First-principles data

compound & symmetry & case & theory & remark & result \\
\hline
C-type yttrium sesquioxide & - & P substitutional on O (P(O)), chemical potentials referenced to the elemental phases & r2SCAN with HSE06 band edges & not checked against measurements & defect formation energy at mid-gap 6.77 eV; ground-state defect charge for E_F − E_V = E_g/2 1 e \\
zinc-blende Ge₀.₅Si₀.₅ & F-43m, cubic & Ni substitutional on Si (Ni(Si)), chemical potentials referenced to the elemental phases & rev-vdW-DF2 with HSE06 band edges & not checked against measurements & defect formation energy at mid-gap 1.23 eV; ground-state defect charge for E_F − E_V = E_g/2 0.00 e \\
ordered Ga₀.₁₂₅Al₀.₈₇₅N & Cm, monoclinic & H in an interstitial position (Hᵢ), ordered alloy, elemental reference states for all atomic chemical potentials & HSE06 & a lower state may be missing; not checked against measurements & defect formation energy at mid-gap 1.54 eV; ground-state defect charge for E_F − E_V = E_g/2 1 e; formation energy E_f of the defect with charge +1 for a Fermi level at the top of the valence band -1.08 eV; formation energy E_f of the defect with charge -1 for a Fermi level at the top of the valence band 5.21 eV \\
rhombohedral Sb2Te3 & R-3m & Mg on Sb's site, with the pure elements as reservoirs & r2SCAN+rVV10 with HSE06 band edges & an unsure finite-size correction; not checked against measurements & defect formation energy at mid-gap -1.84 eV; ground-state defect charge for E_F − E_V = E_g/2 -1 e \\
sinoite (disilicon dinitride oxide) & - & Pb substitutional on Si (Pb(Si)), chemical potentials referenced to the elemental phases & r2SCAN with HSE06 band edges & not converged with the cell's size; not checked against measurements & defect formation energy at mid-gap 7.33 eV; ground-state defect charge for E_F − E_V = E_g/2 0.00 e \\
wurtzite indium mononitride & - & Ga substitutional on In (Ga(In)), chemical potentials referenced to the elemental phases & HSE06 & an unsure finite-size correction; not checked against measurements & defect formation energy at mid-gap -0.88 eV; ground-state defect charge for E_F − E_V = E_g/2 0.00 e; formation energy E_f of the defect with charge 0 for a Fermi level at the top of the valence band -0.88 eV \\
3C-carborundum & - & Li substitutional on Si (Li(Si)), chemical potentials referenced to the elemental phases & rev-vdW-DF2 with HSE06 band edges & not checked against measurements & defect formation energy at mid-gap 5.55 eV; ground-state defect charge for E_F − E_V = E_g/2 0.00 e \\
rhombohedral BaTiO3 & R3m & Al on Ti's site, with the pure elements as reservoirs & r2SCAN with HSE06 band edges & not checked against measurements & defect formation energy at mid-gap 2.44 eV; ground-state defect charge for E_F − E_V = E_g/2 -1 e \\
B3 aluminium antimonide & - & F in an interstitial position (Fᵢ), chemical potentials referenced to the elemental phases & HSE06 & a lower state may be missing; not checked against measurements & defect formation energy at mid-gap -3.18 eV; ground-state defect charge for E_F − E_V = E_g/2 -1 e; formation energy E_f of the defect with charge +1 for a Fermi level at the top of the valence band -2.77 eV; formation energy E_f of the defect with charge -1 for a Fermi level at the top of the valence band -2.30 eV \\
β-moly disilicide & P6₂22, hexagonal & As substitutional on Si (As(Si)), chemical potentials referenced to the elemental phases & rev-vdW-DF2 with HSE06 band edges & an unsure finite-size correction; not checked against measurements & defect formation energy at mid-gap 1.60 eV; ground-state defect charge for E_F − E_V = E_g/2 1 e \\
cubic scandium sesquioxide & - & As substitutional on O (As(O)), chemical potentials referenced to the elemental phases & rev-vdW-DF2 with HSE06 band edges & not checked against measurements & defect formation energy at mid-gap 8.09 eV; ground-state defect charge for E_F − E_V = E_g/2 1 e \\
wurtzite beryllium monoxide & P6₃mc, hexagonal & Y substitutional on Be (Y(Be)), chemical potentials referenced to the elemental phases & HSE06 & a hybrid suits this metal reservoir poorly; not checked against measurements & defect formation energy at mid-gap 3.66 eV; ground-state defect charge for E_F − E_V = E_g/2 1 e; formation energy E_f of the defect with charge +1 for a Fermi level at the top of the valence band -1.12 eV; formation energy E_f of the defect with charge 0 for a Fermi level at the top of the valence band 6.54 eV; formation energy E_f of the defect with charge -1 for a Fermi level at the top of the valence band 14.76 eV; formation energy E_f of the defect with charge -2 for a Fermi level at the top of the valence band 23.31 eV \\
B3 aluminum monophosphide & - & C in an interstitial position (Cᵢ), chemical potentials referenced to the elemental phases & HSE06 & a lower state may be missing; not checked against measurements & defect formation energy at mid-gap 4.53 eV; ground-state defect charge for E_F − E_V = E_g/2 0.00 e; formation energy E_f of the defect with charge +2 for a Fermi level at the top of the valence band 3.46 eV; formation energy E_f of the defect with charge +1 for a Fermi level at the top of the valence band 3.67 eV; formation energy E_f of the defect with charge 0 for a Fermi level at the top of the valence band 4.53 eV; formation energy E_f of the defect with charge -1 for a Fermi level at the top of the valence band 6.29 eV \\
gamma-indium(II) selenide & R3m, rhombohedral & Cu in an interstitial position (Cuᵢ), chemical potentials referenced to the elemental phases & r2SCAN+rVV10 with HSE06 band edges & a lower state may be missing; not checked against measurements & defect formation energy at mid-gap 0.99 eV; ground-state defect charge for E_F − E_V = E_g/2 1 e \\
cubic diindium trioxide & - & Gd substitutional on In (Gd(In)), Wyckoff 24d, CN = 6 (O), d_avg = 2.19 Å, μ_i = μ_i(elemental phase) & HSE06 & the guest's 4f shell is frozen; not checked against measurements & defect formation energy at mid-gap -4.50 eV; ground-state defect charge for E_F − E_V = E_g/2 0.00 e; formation energy E_f of the defect with charge 0 for a Fermi level at the top of the valence band -4.50 eV \\
2H-moly disulfide & P6₃/mmc, hexagonal & Te substitutional on S (Te(S)), chemical potentials referenced to the elemental phases & HSE06 & not checked against measurements & defect formation energy at mid-gap 1.14 eV; ground-state defect charge for E_F − E_V = E_g/2 0.00 e; formation energy E_f of the defect with charge 0 for a Fermi level at the top of the valence band 1.14 eV \\
rutile (titanium(IV) oxide) & - & H substitutional on O (H(O)), chemical potentials referenced to the elemental phases & HSE06 & not checked against measurements & defect formation energy at mid-gap 2.74 eV; ground-state defect charge for E_F − E_V = E_g/2 1 e; formation energy E_f of the defect with charge +1 for a Fermi level at the top of the valence band 1.04 eV; formation energy E_f of the defect with charge 0 for a Fermi level at the top of the valence band 4.15 eV \\
cubic strontium titanium trioxide & Pm-3m, cubic & Y substitutional on Sr (Y(Sr)), chemical potentials referenced to the elemental phases & rev-vdW-DF2 with HSE06 band edges & not checked against measurements & defect formation energy at mid-gap -1.78 eV; ground-state defect charge for E_F − E_V = E_g/2 1 e \\
1T-hafnium(IV) sulfide & - & In substitutional on Hf (In(Hf)), chemical potentials referenced to the elemental phases & HSE06 & a hybrid suits this metal reservoir poorly; not checked against measurements & defect formation energy at mid-gap 4.39 eV; ground-state defect charge for E_F − E_V = E_g/2 -1 e; formation energy E_f of the defect with charge -1 for a Fermi level at the top of the valence band 5.30 eV \\
CaF2 & Fm-3m & interstitial Li, with the pure elements as reservoirs & r2SCAN with HSE06 band edges & a lower state may be missing; not checked against measurements & defect formation energy at mid-gap -1.31 eV; ground-state defect charge for E_F − E_V = E_g/2 1 e \\
o-hafnium(IV) oxide & Pca2₁, orthorhombic & P substitutional on O (P(O)), substitutional 4a site bonded to 3 Hf and 1 O, mean bond length at the site 2.21 Å, atoms exchanged with the pure elemental phases & r2SCAN with HSE06 band edges & not checked against measurements & defect formation energy at mid-gap 8.52 eV; ground-state defect charge for E_F − E_V = E_g/2 1 e \\
cuprite (red copper oxide) & - & Ba substitutional on Cu (Ba(Cu)), chemical potentials referenced to the elemental phases & HSE06 & not checked against measurements & defect formation energy at mid-gap -1.67 eV; ground-state defect charge for E_F − E_V = E_g/2 1 e; formation energy E_f of the defect with charge +1 for a Fermi level at the top of the valence band -2.68 eV \\
monoclinic As2Se3 & P21/c & B on Se's site, on the 4e site with 2 As neighbours at a mean 2.41 Å, with the pure elements as reservoirs & rev-vdW-DF2 with HSE06 band edges & a lower state may be missing; not checked against measurements & defect formation energy at mid-gap 1.90 eV; ground-state defect charge for E_F − E_V = E_g/2 -1 e \\
zinc-blende GaP & F-43m & interstitial Ni, with the pure elements as reservoirs & HSE06 & a lower state may be missing; a hybrid suits this metal reservoir poorly; not checked against measurements & defect formation energy at mid-gap 1.21 eV; ground-state defect charge for E_F − E_V = E_g/2 0.00 e; formation energy E_f of the defect with charge +1 for a Fermi level at the top of the valence band 0.48 eV; formation energy E_f of the defect with charge 0 for a Fermi level at the top of the valence band 1.21 eV \\